Task: estimate the SevenNet-l3i5 (machine-learned potential) result for SnRb₂Br₂Cl₄ (No. 139).
Answer: maximum zone-centre phonon frequency ω_max of the modelled cell 271.3 cm-1 and E_mix (ref. Rb₂SnBr₆ and Rb₂SnCl₆, both Fm-3m) 4.584 meV per atom

Task: estimate the PET-MAD-S 1.6 (machine-learned potential) result for CuAu₂Pt₃ (No. 12).
Answer: atomic volume 15.4 Å³/atom

Task: estimate the GGA-PBEsol result for phosphorus on the sulfur site in HgCdSSe (No. 25) (1 in 8) (remark: doubtful).
Answer: total spin moment ms of the cell 0.440 Bohr magnetons and maximum site-projected spin moment 0.052 Bohr magnetons

Q: What does GGA-PBEsol give for B₂NP(11-20) (No. 156) (7.2 Å film)?
A: The calculated energy gap is 0.94 eV.

Task: estimate the GGA-PBE result for ZrCdO₃ (No. 161) (remark: doubtful: it includes the strain energy of another functional's geometry).
Answer: heat of formation -2.44 eV atom⁻¹

Task: estimate the GGA-PBEsol result for the (100) surface of Fe2Co5 (C2/m) (8.1 Å film).
Answer: density of states within about 0.2 eV of the Fermi energy 0.886 states/eV per atom, spin polarisation near the Fermi level -64.36 % and maximum site-projected spin moment 2.788 Bohr magnetons

Task: estimate the MACE-MPA-0 (machine-learned potential) result for Ge substituting for Si in CaPd2Si2 (I4/mmm) (1 in 10).
Answer: energy of substitution 0.13 eV

Q: What does GGA-PBE give for antimony on the selenium site (next to 6 Pb) in CdPb₃Se₂Te₂ (No. 160) (25% Sb)?
A: The calculated occupied-unoccupied gap is 0.000 eV.

Q: What does HSE06@PBE give for AlYO₃(11-20) (No. 167) (5.3 Å film)?
A: The calculated energy gap is 5.52 eV.

Q: What does PBE0@PBE give for Al₂InN₃(110) (No. 36) (14.7 Å film)?
A: The calculated energy gap is 3.55 eV.

Task: estimate the GGA-PBEsol result for PtCs₂Cl₃F₃ (No. 42).
Answer: calculated energy gap 2.01 eV

Task: estimate the GGA-PBE result for a neutral O interstitial in Li2Y (Fd-3m) (24-atom cell) (remark: doubtful: the average over energy may be far from the value at the Fermi level itself, and can even change the other way).
Answer: density of states within about 0.4 eV of the Fermi energy 0.849 states/eV per atom